Formula, Symmetry, System, Theory, Result
α-Si3N4, -, "substitutional Pb on the Si site (Pb_Si), on the 6c site with 4 N neighbours at a mean 1.74 Å", DFT-HSE06, "d_NN(Pb–N) at q = 0 2.02 Å; Pb displacement from the ideal lattice site, charge state 0 0.12 Å; d_NN(Pb–N) at q = -2 2.25 Å; Pb displacement from the ideal lattice site, charge state -2 1.98 Å"
wurtzite AlN, P63mc, substitutional Pb on the Al site (Pb_Al), DFT-r2SCAN, "d_NN(Pb–N) at q = +1 2.10 Å; Pb displacement from the ideal lattice site, charge state +1 0.00 Å; d_NN(Pb–N) at q = -1 2.26 Å; Pb displacement from the ideal lattice site, charge state -1 0.12 Å"